Crystal & Space group & Theory & Bulk modulus [GPa] \\
\hline
Co7 Ga3 & C2/m & PBEsol & 206 \\
Bi2 Co1 Hf4 & I4/mcm & PBEsol & 93 \\
Pt4 Si4 Zr3 & Immm & PBEsol & 202 \\
Cs1 Pd1 Te1 & C2/m & PBEsol & 14 \\